DFT results

Mn5O8V in C2/m, monoclinic by r2SCAN+U -> electron density of states mass 4.8 m_e, effective density of conduction states at 300 K 2.6e+20 per cm³, distance to the next conduction band of its spin 0.50 eV, distance to the conduction bottom of the other spin 0.71 eV, hole mass 3.8 m_e, hole density of states mass 2.3 m_e
Ag2Br9HgRb3 in P-3m1, trigonal by r2SCAN+rVV10 -> theoretical band gap 0.00 eV
Al9CaNi in P63/mmc, hexagonal by r2SCAN -> nearest neighbours (Ni–Al) 2.46 Å, nearest neighbours (Ca–Al) 3.29 Å
IrLaZn3 in Cmcm, orthorhombic, Mössbauer hyperfine parameters of 193Ir by r2SCAN -> isomer shift against Ir metal (Ir) 1.19 mm/s
BaPd3Sb in Imma, orthorhombic by r2SCAN -> energy of formation -0.70 eV per atom
H5Li7O in Cmcm, orthorhombic by r2SCAN -> electron density of states mass 1.5 m_e, effective density of conduction states at 300 K 4.7e+19 per cm³, distance to the next conduction band 0.72 eV, hole mass 1.8 m_e, hole density of states mass 9.9 m_e, effective density of valence states at 300 K 7.8e+20 per cm³
NaLi2CuF6 in R3 by r2SCAN -> theoretical least direct gap 2.59 eV
Cl6Np in R-3, rhombohedral by r2SCAN+rVV10 -> mean electron mass 15.00 electron masses
La3SnO in P-1 by r2SCAN+rVV10 -> volume 29.3 Å³ per atom
InNRhSr2 in P4/mmm, tetragonal by r2SCAN -> states at the Fermi level per eV per atom of its element (Sr 4d) 0.38, states at the Fermi level per eV per atom of its element (Rh 4d) 0.75, states at the Fermi level per eV per atom of its element (In 5s) 0.081, states at the Fermi level per eV per atom of its element (In 5p) 1.06, states at the Fermi level per eV per atom of its element (N 2p) 0.37
AmNaO4P in P3m1, trigonal by r2SCAN -> energy above hull 50 meV/atom, cohesive energy 5.26 eV/atom, density 6.58 g/cm³, formation energy with spin-orbit coupling -2.638 eV/atom
Fr2PuTe3 in C2/m, monoclinic by r2SCAN+rVV10 -> net moment 0.00 μB per atom
GeS2Tl in Pnma, orthorhombic by r2SCAN+rVV10 -> energy above hull 0.0 meV/atom, cohesive energy 3.61 eV/atom, density 5.58 g/cm³, formation energy with spin-orbit coupling -0.425 eV/atom
ferric selenate (Fe2(SeO4)3) in P21/c, monoclinic by r2SCAN+U -> mean Bader charge (Fe) 2.07 e, mean Bader charge (Se) 3.06 e, mean Bader charge (O) -1.11 e
Ga2HgSe2 in R-3m, rhombohedral by r2SCAN+rVV10 shifted to the HSE06 gap -> theoretical onset above band gap 0.28 eV, onset of direct absorption at 10 per μm 2.66 eV, direct absorption at 589 nm 1.1 per μm, efficiency of an ideal solar cell 0.5 μm thick by direct absorption 19.6 %
Li2MnO7P2 in P21/c, monoclinic by r2SCAN+U -> electron density of states mass 0.34 m_e, effective density of conduction states at 300 K 4.9e+18 per cm³, distance to the next conduction band of its spin 0.78 eV, distance to the conduction bottom of the other spin 0.42 eV, hole mass 13 m_e, hole density of states mass 5.4 m_e
Gd5Pd2O12 in C2/m by r2SCAN -> volume 13.6 Å³ per atom
Y4AsP3 in Cmmm by HSE06 -> theoretical band gap 0.00 eV
RbTl2Np3O12 in R-3m by r2SCAN shifted to the HSE06 gap+SOC -> refractive index at 589 nm (across c) 2.49, refractive index at 589 nm (along c) 2.22
OZr2 in P312, trigonal by r2SCAN -> nearest neighbours (Zr–O) 2.24 Å
SrZrNi10 in Pmmm by r2SCAN -> site moments (Sr) -0.04 μB, site moments (Zr) -0.13 μB
Rb2KAsF6 in Fm-3m by HSE06 -> theoretical least direct gap 5.92 eV, theoretical band gap with spin-orbit coupling 5.88 eV
Cu5PPd6 in Immm, orthorhombic by r2SCAN -> energy of formation -0.23 eV per atom
IrYZn in Cmcm, orthorhombic by r2SCAN -> shear modulus 48.8 GPa, Young's modulus 130 GPa, Poisson ratio 0.33, density 10.2 g/cm³, hydrostatic bulk modulus 125 GPa, universal anisotropy index 0.21
G-phase Mg6Ni16Si7 by r2SCAN -> elastic constant (C11) 267 GPa, elastic constant (C12) 115 GPa, elastic constant (C44) 91.6 GPa
KInPu2Cl8 in P2/m by r2SCAN+rVV10 -> energy above hull 49 meV/atom, cohesive energy 3.99 eV/atom, density 4.62 g/cm³, formation energy with spin-orbit coupling -2.176 eV/atom
C7H3Br2N in C2/m, monoclinic by r2SCAN+rVV10 -> mean electron mass 8.20 electron masses
As3Ca2GaNi4 in P-4m2, tetragonal by r2SCAN -> mean Bader basin volume (Ca) 12.8 Å³, mean Bader basin volume (Ni) 14.2 Å³, mean Bader basin volume (Ga) 15.5 Å³, mean Bader basin volume (As) 20.5 Å³
YCu3Ti4O12 in Im-3 by HSE06 -> theoretical gap of one spin 3.08 eV
La5InSn2 in I4/mcm by r2SCAN -> mean Bader charge (La) 1.08 e, mean Bader charge (In) -1.52 e, mean Bader charge (Sn) -1.93 e
AsFe2PSr in I4mm, tetragonal by r2SCAN -> energy of formation -0.71 eV per atom
Al2CuIr in Cmme, orthorhombic by r2SCAN -> shear modulus 107 GPa, Young's modulus 271 GPa, Poisson ratio 0.27, density 9.68 g/cm³, hydrostatic bulk modulus 192 GPa, universal anisotropy index 0.20